Simulation summary

Compound & Space group & Theory & Result \\
\hline
Bi2 Li1 O6 Pt1 & P2$_1$/c & r²SCAN & saturation magnetic polarisation J$_s$ 0.055 T; spin polarization at E$_F$ 3 % \\
Fe1 Mn1 Zr2 & P4/mmm & r²SCAN & saturation magnetic polarisation J$_s$ 0.57 T; spin polarization at E$_F$ -43 % \\
Ag2 Ir1 La8 & C2/m & r²SCAN & saturation magnetic polarisation J$_s$ 0.026 T; spin polarization at E$_F$ -1 % \\
Sc2ZrCo9 & R-3m & r²SCAN & saturation magnetic polarisation J$_s$ 0.88 T; spin polarization at E$_F$ -56 % \\
NbFeNiRu & Pmmm & r²SCAN & saturation magnetic polarisation J$_s$ 0.57 T; spin polarization at E$_F$ -55 % \\
Cr2 Pd1 Rh6 & C2/m & r²SCAN & saturation magnetic polarisation J$_s$ 0.26 T; spin polarization at E$_F$ 27 % \\
Ca1 F6 Sr1 V1 & P-31c & r2SCAN+U & saturation magnetic polarisation J$_s$ 0.25 T \\
Cs2UBr5Cl & I4mm & r2SCAN+U & saturation magnetic polarisation J$_s$ 0.067 T \\